gas-phase silyl group transfer between BBr3 and SiH2Cl2 producing BBr2SiHCl2 and HBr | ωB97X-D3(BJ) | distance between the newly bonded B and Si atoms in the first product 2.00 angstrom | MBO of the newly formed B–Si bond in product 1 0.89 | Hirshfeld charge of B in the first product 0.02 e | H-Br distance (new bond, second product) 1.42 angstrom | MBO(H–Br) for the new bond in the second product 0.99